Computed values

Compound; Space group; Method; Cell volume per atom [Å³ per atom]
Cu16Zn8InSn7HTe7Se24; Cm; HSEsol; 23.6
Ca2Si; P6_3/mmc; HSE06+D3; 29.9